When triclinic K₂NiC₂₅NPF₁₀ (P1) is calculated with r²SCAN+rVV10 (remark: the magnetic order is undecided), the magnetic moment is 0.06 μ_B/atom. When tetragonal Ta₂ON₂ (P-4m2) is calculated with r2SCAN meta-GGA, the magnetic moment is 0.00 μ_B/atom. When orthorhombic manganese tetraborate (MnB₄O₇) (Pmn2₁) is calculated with r²SCAN+U, the magnetic moment is 0.00 μ_B/atom. When Cs2ZnSb2Te5 (Pnma) is calculated with HSEsol, the magnetic moment is 0.00 μ_B/atom. When tetragonal BiAuW₅ (I4/mmm) is calculated with r2SCAN meta-GGA, the magnetic moment is 0.00 μ_B/atom. When monoclinic GaBiO₃ (Pc) is calculated with r2SCAN meta-GGA, the magnetic moment is 0.00 μ_B/atom. When trigonal MoLa₂O₆ (P-3) is calculated with r2SCAN meta-GGA, the magnetic moment is 0.00 μ_B/atom. We ran r²SCAN+U on tetragonal CrMn₇O₈ (P4₂/mmc) and found that its magnetic moment is 0.00 μ_B/atom. We ran r²SCAN+rVV10 on YScHfSe5 (P21/c) and found that its magnetic moment is 0.00 μ_B/atom. When triclinic NbPTe₃Se (P-1) is calculated with r²SCAN+rVV10 (remark: the magnetic order is undecided), the magnetic moment is 0.12 μ_B/atom. When RuSiO5 (P1) is calculated with r²SCAN+rVV10, the magnetic moment is 0.07 μ_B/atom. We ran r²SCAN+rVV10 on orthorhombic Al₂SeF₄ (Cmcm) and found that its magnetic moment is 0.00 μ_B/atom.